| Compound | Symmetry | Case | Method | Remark | Result |
|---|---|---|---|---|---|
| trigonal PbSiP₂ | P3m1, No. 156 | +1.6% (0001) biaxial strain, out-of-plane dimension fixed | SevenNet-l3i5+D3(BJ) (machine-learned potential) | - | strain-induced change in total energy 3.589 meV per atom; avg. in-plane stress (+ = tension) 1.419 GPa |
| monoclinic Li₅SbO₅ | C2/m, No. 12 | ε_[001] = -1.5%, uniaxial | PBEsol | - | strain-induced change in total energy 1.561 meV per atom; longitudinal stress in uniaxial tension (+) or compression (−) -3.060 GPa |
| Ta2NbC3 | I4/mmm | +1.5% shear strain between [100] and [001] | PET-OMAD-S (machine-learned potential) | - | strain-induced change in total energy 0.829 meV per atom; shear stress component 1.630 GPa |
| Na3Cu5O4 | Cm | -2.4% biaxial strain in the (001) plane, other dimensions held | PBEsol | - | strain-induced change in total energy 9.702 meV per atom |
| monoclinic In₂ScYN₄ | Cm, No. 8 | [001]–[010] shear strain: +4.5% | r2SCAN | - | strain-induced change in total energy 9.114 meV per atom; shear stress component 5.025 GPa |
| rhombohedral Cu₄Pt | R-3m, No. 166 | under biaxial strain of +1.5% in the (0001) plane | MEAM (force field) | - | strain-induced change in total energy 4.639 meV per atom; avg. in-plane stress (+ = tension) 3.743 GPa |
| 24R-SiC | - | [0001]–[1-100] shear strain: +3.6% | SevenNet-0+D3(BJ) (machine-learned potential) | - | strain-induced change in total energy 4.429 meV per atom; shear stress component 3.842 GPa |
| hcp Re | P63/mmc | -1.6% uniaxial strain along [1-100] | PET-OMat-S (machine-learned potential) | - | strain-induced change in total energy 4.566 meV per atom; longitudinal stress in uniaxial tension (+) or compression (−) -6.248 GPa |
| tetragonal Ru₂LaKO₆ | I-42m, No. 121 | under biaxial strain of +1.5% in the (001) plane | PBEsol | doubtful | strain-induced change in total energy 0.682 meV per atom; avg. in-plane stress (+ = tension) 0.716 GPa |
| TiMoS2Se2 | P3m1 | +1% uniaxial strain along [11-20] | LDA | - | strain-induced change in total energy 0.920 meV per atom; longitudinal stress in uniaxial tension (+) or compression (−) 1.536 GPa |
| tetragonal ordered BaZr₀.₅Ti₀.₅O₃ | P4mm, No. 99 | under biaxial strain of -1.5% in the (001) plane | rigid-ion Morse (force field) | doubtful | strain-induced change in total energy 6.889 meV per atom; avg. in-plane stress (+ = tension) -5.509 GPa |
| trigonal ordered Sc₀.₅Al₀.₅N | P-3m1, No. 164 | [1-100]–[0001] shear strain: +1.8% | MACE-MPA-0 (machine-learned potential) | - | strain-induced change in total energy 1.422 meV per atom; shear stress component 2.535 GPa |
| rock salt SnSe | - | under biaxial strain of +0.8% in the (001) plane | PBE | - | strain-induced change in total energy 1.474 meV per atom; avg. in-plane stress (+ = tension) 0.989 GPa |
| trigonal InCu₂ScO₄ | P-3m1, No. 164 | under biaxial strain of -2% in the (0001) plane | PET-OMAD-S+D3(BJ) (machine-learned potential) | - | strain-induced change in total energy 6.987 meV per atom; avg. in-plane stress (+ = tension) -4.469 GPa |
| orthorhombic LaAsTe | Pnma, No. 62 | under biaxial strain of +3.6% in the (001) plane | r2SCAN | - | strain-induced change in total energy 26.51 meV per atom; avg. in-plane stress (+ = tension) 3.868 GPa |
| pre-perovskite TiPbO₃ | - | +3.6% (001) biaxial strain, out-of-plane dimension fixed | SevenNet-l3i5 (machine-learned potential) | - | strain-induced change in total energy 9.700 meV per atom; avg. in-plane stress (+ = tension) 2.424 GPa |